1. LiTiO2(100) surface (space group #141), 6.1 Å thin film: r2SCAN meta-GGA density of states within about 0.2 eV of the Fermi level 0.185 states/eV per atom
2. GeTe3S (space group #8): DFT-LDA density of states within about 0.2 eV of the Fermi level 0.295 states/eV per atom
3. NiCu2(100) surface (space group #71), 5.0 Å thin film: r2SCAN meta-GGA density of states within about 0.2 eV of the Fermi level 1.051 states/eV per atom
4. D0a NbNi3: DFT (PBE) density of states within about 0.2 eV of the Fermi level 0.673 states/eV per atom